First-principles data

Calculations on PbSnP2 [R3m, #160] with PET-MAD-S 1.6+D3(BJ) (machine-learned potential) (remark: without LO-TO splitting) yield a highest optical phonon frequency at Γ of 372 1/cm.